Calculated properties

HSE06 hybrid DFT run on In2SiS3 in P-1, two-dimensional structure, 1L finished: electron affinity = 2.49 eV
MS1 run on LaRh2SbAs in P4/nmm, (100) surface, 8.8 Å film (remark: doubtful: it includes the strain energy of another functional's geometry) finished: surface energy = 1.13 J/m2
GGA-PBEsol run on ZrMoN2 in P31m finished: bulk modulus = 283 GPa
PET-OMat-S (machine-learned potential) run on CsRbNiCl5 in Imm2 finished: formation energy = -1.46 eV/atom
DD-r²SCANH run on ordered In0.375Ga0.125Al0.5As in Pm, neutral missing Al atom (V(Al)) (site 1 of 4), 32-atom supercell finished: calculated widest gap near the Fermi level = 0.885 eV, calculated gap between filled and empty levels = 0.000 eV
GGA-PBEsol run on Zr3Pt5 in P4/mmm, substitutional Ta on the Zr site (Ta(Zr)) (14-fold site), 1 in every 12 substituted (remark: doubtful) finished: substitution energy = 0.94 eV
HSE06 hybrid DFT run on Mg2Si in P4/nmm, (100) surface, 8.3 Å film (remark: doubtful: it includes the strain energy of another functional's geometry) finished: surface energy = 0.74 J/m2
N12 run on Pt3Cu2Al10 in I4/mmm, substitutional Zn on the Cu site (Zn(Cu)), 1 in every 4 substituted finished: density of states within about 0.4 eV of the Fermi level = 0.350 states/eV per atom
r2SCAN meta-GGA run on RuRh3 in Pm-3m finished: lattice constant a = 3.794 Å
OFR2 run on VNi3Se4 in P-43m, neutral Se vacancy, 32-atom cell finished: density of states within about 0.4 eV of the Fermi level = 0.792 states/eV per atom
r2SCAN meta-GGA run on Rb2NaIrCl6 in P-3m1, (11-20) surface, 10.5 Å film finished: surface energy = 0.19 J/m2
vdW-DF3-opt2 run on Pd2AuCu2 in Cmcm finished: formation energy = -0.12 eV/atom
HSE06 hybrid DFT run on Ti2Cr2C3N (11-20) in R-3m, 7.3 Å slab finished: calculated band gap = 0.00 eV
SevenNet-l3i5 (machine-learned potential) run on Sc4Nb4BiAs3 in Amm2 finished: highest zone-centre vibration of the computed cell = 228.2 cm⁻¹, energy of mixing from ScNbBi and ScNbAs in the I4/mmm structure = 29.34 meV/atom
N12 run on Y2Pd5Ag in I4/mmm, Cu substituting for Ag, 1 in 4 (remark: doubtful) finished: density of states within about 0.4 eV of the Fermi level = 0.171 states/eV per atom
DFT-LDA run on CaScSe2 in R-3m, (11-20) surface, 3.9 Å film finished: work function = 2.98 eV